Q: What does PBEsol at r2SCAN's lattice give for hydrogen at an interstitial site in 4H-silicon carbide (4H polytype, charge +1, Cs symmetry)?
A: The bond length r(H–C) in the defect centre is 1.134 Å.